HISS predicts that Zn substituting for Hf near the a-HfO₂/a-In₃GaZn₂O₈ interface (2.5 Å deep in the a-HfO₂ layer measured from interface 2, bonded to 7 O) (remark: one site in one model; shallow levels aren't counted; includes a wider rearrangement of the stack) has a stable charge with the Fermi level at the VBM of amorphous In3GaZn2O8 of 0.00 e and a stable charge with the Fermi level at the CBM of amorphous In3GaZn2O8 of -2 e.
HISS gives N substituting for O near the a-Al₂O₃/a-In₃GaZn₂O₈ interface (2.4 Å into the a-In₃GaZn₂O₈ from interface 1) (remark: one site in one model; shallow levels aren't counted; includes a wider rearrangement of the stack; a more oxidized form may be more stable; its depth differs with its charge) a stable charge with the Fermi level at the VBM of amorphous In3GaZn2O8 of 5 e and a stable charge with the Fermi level at the CBM of amorphous In3GaZn2O8 of -1 e.